Formula  Symmetry  Case  Method  Remark  Result
gallium arsenide (GaAs)  -  carbon–arsenic complex (C_As–As_Ga), in its lowest form at each charge  HSE06  -  transition level above the valence band top at a hydrostatic volume change of -1.5% (+1/0) 0.737 eV; transition level above the valence band top at a hydrostatic volume change of +1.5% (+1/0) 0.688 eV; transition level above the valence band top at -2% biaxial strain in the (001) plane in the most favourable orientation (+1/0) 0.659 eV; transition level above the valence band top at +2% biaxial strain in the (001) plane in the most favourable orientation (+1/0) 0.527 eV; transition level above the valence band top at -1% strain under uniaxial stress along [110] in the most favourable orientation (+1/0) 0.658 eV; transition level above the valence band top at +1% strain under uniaxial stress along [110] in the most favourable orientation (+1/0) 0.667 eV
zircon-type hafnium silicate  -  phosphorus–nitrogen complex (P_Si–N_O), in its lowest form at each charge  HSE06  not checked against measurements  transition level above the valence band top at a hydrostatic volume change of -1.5% (0/-2) 6.306 eV; transition level above the valence band top at a hydrostatic volume change of +1.5% (0/-2) 6.112 eV; transition level above the valence band top at -2% biaxial strain in the (001) plane (0/-2) 6.238 eV; transition level above the valence band top at +2% biaxial strain in the (001) plane (0/-2) 6.167 eV; transition level above the valence band top at -1% strain under uniaxial stress along [100] in the most favourable orientation (0/-2) 6.217 eV; transition level above the valence band top at +1% strain under uniaxial stress along [100] in the most favourable orientation (0/-2) 6.205 eV
wurtzite AlN  P63mc  B on Al's site next to Y on Al's site, in its lowest form at each charge  HSE06  not checked against measurements  transition level above the valence band top at a hydrostatic volume change of -1.5% (0/-1) 5.546 eV; transition level above the valence band top at a hydrostatic volume change of +1.5% (0/-1) 5.430 eV; transition level above the valence band top at -1% strain under uniaxial stress along [100] in the most favourable orientation (0/-1) 5.523 eV; transition level above the valence band top at +1% strain under uniaxial stress along [100] in the most favourable orientation (0/-1) 5.418 eV
silicon (Si)  -  platinum–bismuth complex (Pt_Si–Bi_Si), in its lowest form at each charge  HSE06  the spin is unsure  transition level above the valence band top at a hydrostatic volume change of -1.5% (+1/0) 0.531 eV; transition level above the valence band top at a hydrostatic volume change of +1.5% (+1/0) 0.531 eV; transition level above the valence band top at +2% biaxial strain in the (001) plane in the most favourable orientation (+1/0) 0.303 eV; transition level above the valence band top at -1% strain under uniaxial stress along [110] in the most favourable orientation (+1/0) 0.425 eV
monoclinic hafnium oxide  P21/c  vacancy–yttrium complex (V_O–Y_Hf), in its lowest form at each charge  HSE06  the supercell may bias an open shell's anisotropy; its two charges lie on unlike sites or axes; not checked against measurements  transition level above the valence band top at a hydrostatic volume change of -1.5% (+1/0) 3.877 eV; transition level above the valence band top at a hydrostatic volume change of +1.5% (+1/0) 3.911 eV; transition level above the valence band top at -2% biaxial strain in the (001) plane (+1/0) 3.921 eV; transition level above the valence band top at +2% biaxial strain in the (001) plane (+1/0) 3.915 eV; transition level above the valence band top at -1% strain under uniaxial stress along [100] (+1/0) 3.915 eV; transition level above the valence band top at +1% strain under uniaxial stress along [100] (+1/0) 3.863 eV
rhombohedral perovskite lanthanum aluminate  -  iron on the aluminum site (Fe_Al), in its lowest form at each charge  HSE06  rough, as the host's stress is far from linear; the spin is unsure; the supercell may bias an open shell's anisotropy; a doubtful electronic state; not checked against measurements  transition level above the valence band top at a hydrostatic volume change of -1.5% (+1/0) 1.150 eV; transition level above the valence band top at a hydrostatic volume change of +1.5% (+1/0) 0.898 eV; transition level above the valence band top at +2% biaxial strain in the (001) plane (+1/0) 0.680 eV; transition level above the valence band top at -1% strain under uniaxial stress along [100] in the most favourable orientation (+1/0) 0.981 eV; transition level above the valence band top at +1% strain under uniaxial stress along [100] in the most favourable orientation (+1/0) 0.952 eV
zinc-blende GaP  F-43m  Ni on Ga's site, in its lowest form at each charge  HSE06  not checked against measurements  transition level above the valence band top at a hydrostatic volume change of -1.5% (-1/-2) 1.630 eV; transition level above the valence band top at a hydrostatic volume change of +1.5% (-1/-2) 1.651 eV; transition level above the valence band top at -2% biaxial strain in the (001) plane in the most favourable orientation (-1/-2) 1.560 eV; transition level above the valence band top at +2% biaxial strain in the (001) plane in the most favourable orientation (-1/-2) 1.522 eV; transition level above the valence band top at -1% strain under uniaxial stress along [110] in the most favourable orientation (-1/-2) 1.578 eV; transition level above the valence band top at +1% strain under uniaxial stress along [110] in the most favourable orientation (-1/-2) 1.634 eV
magnesium oxide (MgO)  -  nitrogen–gallium complex (N_O–Ga_Mg), in its lowest form at each charge  HSE06  the supercell may bias an open shell's anisotropy; not checked against measurements  transition level above the valence band top at a hydrostatic volume change of -1.5% (+1/0) 1.573 eV; transition level above the valence band top at a hydrostatic volume change of +1.5% (+1/0) 1.584 eV; transition level above the valence band top at -2% biaxial strain in the (001) plane in the most favourable orientation (+1/0) 1.511 eV; transition level above the valence band top at +2% biaxial strain in the (001) plane in the most favourable orientation (+1/0) 1.545 eV; transition level above the valence band top at -1% strain under uniaxial stress along [110] in the most favourable orientation (+1/0) 1.566 eV; transition level above the valence band top at +1% strain under uniaxial stress along [110] in the most favourable orientation (+1/0) 1.565 eV